Calculations on a nanosheet of chromium phosphorus tetrasulfide (-0.5% biaxial strain in its plane) with PBE yield an E_vac − E_CBM of 4.99 eV.
With rSCAN, we obtain for a nanosheet of ordered Sn0.25Ge0.75Se (-1.6% biaxial strain in its plane) (remark: doubtful: it relaxed to a cell whose proportions differ from the given one's by over 8%) an E_vac − E_CBM of 3.41 eV.